Computed values

tetragonal Ba3In2O5Se [P4/mmm]; DFT-r2SCAN; volume 19 Å³/atom